According to r2SCAN, B9C2N9 in Cm has a mass per unit volume of 2.21 g/cc, an energy relative to competing phases of 36 meV/atom and a cohesive energy of 6.91 eV atom⁻¹. According to r2SCAN, C2HfTi2 in R-3m has a heat of formation of -0.84 eV atom⁻¹. At the r2SCAN level, the (0001) surface of In2KN4V in P3121 (remark: may be polar) shows a surface formation energy of 1.20 J/m². At the r2SCAN level, NiSi3Zr3 in C2/m shows a magnetic moment per atom of 0.00 μB/atom. At the r²SCAN+rVV10 level, Cs4Sn2Te7 in C2 shows a volume per atom of 46.3 Å³/atom. At the r²SCAN+rVV10 level, Sn(SO4)F2 in P21/c shows an electron band mass of 0.56 m₀. According to r2SCAN, Rh5Bi8 in P-1 has a volume per atom of 24.3 Å³/atom. According to r2SCAN, AgLi5O4 in Fddd has a heat of formation of -1.60 eV atom⁻¹. At the HSE06 level, Ca4O19Ta6 in I23 shows a theoretical E_g (direct) of 4.32 eV. At the r²SCANh level, BeTe2Zn in I-42d shows a heat of formation of -0.56 eV atom⁻¹. At the r2SCAN level, CNV6 in P42nm shows a mass per unit volume of 5.95 g/cc, a cohesive energy of 5.60 eV atom⁻¹ and a DOS(E_F) of 0.933 per eV per atom. At the r2SCAN level, GeRh2Zn in Fm-3m shows a modulus of rigidity of 66 GPa and a Young's modulus of elasticity of 180 GPa. At the r²SCAN+rVV10 level, the (0001) surface of NbPb2Se2 in R3m shows a surface formation energy of 0.42 J/m². According to r2SCAN, Heusler GeMnPd2 in Fm-3m has a magnetic moment per atom of 1.08 μB/atom. When it is measured, the saturation moment per atom is 0.8 μB. At the r²SCAN+rVV10 level, Li2O4Te in P21/c (non-spin-polarized) shows a theoretical E_g (direct) of 2.78 eV. According to HSE06, LaLuO3 in R-3 has a magnetic moment per atom of 0.00 μB/atom. At the r²SCAN+rVV10 level, the (10-12) surface of RbScTe2 in P63/mmc shows a surface formation energy of 0.45 J/m². At the r2SCAN level, Co3Ta in P63/mmc shows a modulus of rigidity of 107 GPa and a Young's modulus of elasticity of 274 GPa. At the r2SCAN level, the (010) surface of Cd2TeO5 in Cmcm shows a surface formation energy of 0.72 J/m². According to r2SCAN, the (0 0 1) surface of Os4Sc2WZr in P4/mmm has a work function Φ of 2.65 eV. At the PBEsol level, B3Hf2NbRh2 in Cmcm shows a modulus of rigidity of 107 GPa and a Young's modulus of elasticity of 279 GPa. At the r2SCAN level, Al2GeNi4Zn in I4/mmm shows a modulus of rigidity of 61 GPa and a Young's modulus of elasticity of 164 GPa. According to r2SCAN, Bi8O13 in P1 has a modulus of rigidity of 34 GPa and a Young's modulus of elasticity of 83 GPa. According to r2SCAN, As3Fe4GeSr2 in Pmn21 has a largest atomic magnetic moment of 2.94 μ_B, a magnetisation μ_0M of 0.04 T, a modulus of the electron spin polarization P(E_F) of 52 % and a min(E_non-FM) − E_FM of -103.1 meV per magnetic atom. At the HSE06 level, Ca5Ta4O15 in P-3c1 shows a volume per atom of 12.6 Å³/atom. At the r²SCAN+rVV10 level, Ni2SbTe2 in P63/mmc shows a mass per unit volume of 7.86 g/cc, an energy relative to competing phases of -29 meV/atom, a cohesive energy of 3.78 eV atom⁻¹ and a DOS(E_F) of 0.43 per eV per atom. According to LDA, ordered ScAs0.5P0.5 in R-3m has a K_0 of 105 GPa. According to r2SCAN, O6SbSnTl in P312 has a K_0 of 147 GPa. According to r²SCAN+rVV10, PbSnTe2 in P4/mmm has an elongation of the equilibrium morphology of 1, a Wulff shape flatness of 1, a fraction of the Wulff shape covered by the predominant {hkl} family of 27 %, a mean specific surface energy of the Wulff polyhedron of 0.37 J/m², a formation energy at a particle size of 5 nm of -0.282 eV atom⁻¹ and a sphericity Ψ of the equilibrium particle shape of 0.94. According to r2SCAN, Ca2LaLiS3Se in Pnma has a magnetic moment per atom of 0.00 μB/atom. According to r2SCAN, MoN8Ti7 in Amm2 has a mass per unit volume of 5.90 g/cc, an energy relative to competing phases of 27 meV/atom, a cohesive energy of 6.54 eV atom⁻¹ and a DOS(E_F) of 0.32 per eV per atom. At the r2SCAN level, CuPd5Pt2Si8Sr2 in C2 shows a theoretical band gap of 0.00 eV.